{"compound": "Sc12Ni6Ga", "space_group": "Im-3", "method": "r2SCAN", "Fermi-level density of states [per eV per atom]": 0.88}
{"compound": "yttrium rhodium silicide Y2Rh3Si", "space_group": "R-3m, #166", "method": "r2SCAN", "Fermi-level density of states [per eV per atom]": 0.49}
{"compound": "intermetallic Ni4AgZn5", "space_group": "P4/mmm, #123", "method": "r2SCAN", "Fermi-level density of states [per eV per atom]": 0.32}
{"compound": "palladium gallium arsenide Pd3GaAs", "space_group": "Pmc21, #26", "method": "r2SCAN", "Fermi-level density of states [per eV per atom]": 0.37}
{"compound": "IrPd4Pt15", "space_group": "P4/mmm", "method": "r2SCAN", "Fermi-level density of states [per eV per atom]": 1.64}
{"compound": "YAu4ZnAl2", "space_group": "R-3m", "method": "r2SCAN", "Fermi-level density of states [per eV per atom]": 0.34}
{"compound": "intermetallic CaCu2In5", "space_group": "Immm, #71", "method": "r2SCAN", "Fermi-level density of states [per eV per atom]": 0.25}
{"compound": "Hf2Ti3Zn3", "space_group": "Pmmm", "method": "r2SCAN", "Fermi-level density of states [per eV per atom]": 0.61}
{"compound": "LaPtCuIn5", "space_group": "Imm2", "method": "r2SCAN", "Fermi-level density of states [per eV per atom]": 0.33}
{"compound": "calcium scandium telluride CaScTe2", "space_group": "R-3m, #166", "method": "r2SCAN+rVV10", "Fermi-level density of states [per eV per atom]": 0.56}
{"compound": "intermetallic Hf2TiRh5", "space_group": "Pbam, #55", "method": "r2SCAN", "Fermi-level density of states [per eV per atom]": 0.47}
{"compound": "lanthanum scandium palladium germanide LaScPd2Ge2", "space_group": "P-3m1, #164", "method": "r2SCAN", "Fermi-level density of states [per eV per atom]": 0.35}